rSCAN predicts that Rb2ZnH4 in I4/mmm (remark: doubtful: it includes the strain energy of another functional's geometry) has an energy of formation of -0.2 eV/atom.

DFT-HSE06 predicts that NbV3Ni2 in Fmm2 has an energy of formation of 0.0 eV/atom.

DFT (LDA) gives LuYO3 in P21/m an energy of formation of -3.8 eV/atom.

rVV10 predicts that SnZnS₃ in R3̄ has an energy of formation of -0.6 eV/atom.

vdW-DF-cx gives Pb₂Co₂ZrLa in P3̄m1 (remark: doubtful: it includes the strain energy of another functional's geometry) an energy of formation of -0.3 eV/atom.

SG4 gives Ga₂IrRhBa in I4̄m2 an energy of formation of -0.5 eV/atom.

DFT-PBEsol predicts that Zn4S2SeTe in R3m has an energy of formation of -0.4 eV/atom.

r²SCAN+D3(BJ) predicts that Hf2Zr2Se5Te3 in Pm has an energy of formation of -1.4 eV/atom.